## phosphosilicate glass (P/Si molar ratio 0.125, simulated as Si32P4O74), one He atom, most stable site in a single supercell, center 3.04 Å from the nearest unperturbed host atom, shortest guest–host distance d(He–O) = 3.08 Å, static
r2SCAN+rVV10 results
remark: the glass is a bond-switching model
QTAIM charge of He: -0.01 e
max. glass-atom displacement: 0.20 Å
ΔE_strain of the amorphous host: 0.00 eV

## densified vitreous SiO2, one He atom, most stable site in a single supercell, center 2.76 Å from the nearest unperturbed host atom, shortest guest–host distance d(He–O) = 2.78 Å, static
r2SCAN+rVV10 results
remark: the glass is a bond-switching model
QTAIM charge of He: -0.01 e
max. glass-atom displacement: 0.02 Å
ΔE_strain of the amorphous host: 0.00 eV

## amorphous SiO2 with one OH group to six Si (modelled as Si36O75H6), one He atom, at one cell's bottleneck, in a ring of 11 Si and 11 O atoms, centred 1.54 Å from the nearest atom of the undisturbed glass, closest contact He to H 1.78 Å, at the transition state
r2SCAN+rVV10 results
remark: the glass is a bond-switching model
QTAIM charge of He: -0.02 e
max. glass-atom displacement: 0.39 Å
ΔE_strain of the amorphous host: 0.06 eV

## BN (F-43m), interstitial He at the coherent twin boundary on (111), a rotation twin, charge 0
DFT (r2SCAN) results
Bader charge on He at the most stable fault site: -0.08 e
shortest interatomic distance from He at its lowest-energy position in the fault: 1.673 Å
Bader charge on He in the bulk-like region far from the fault: -0.09 e
shortest interatomic distance to He at a site far from the fault: 1.621 Å
relaxation volume at a bulk-like site far from the fault plane: 4.1 Å³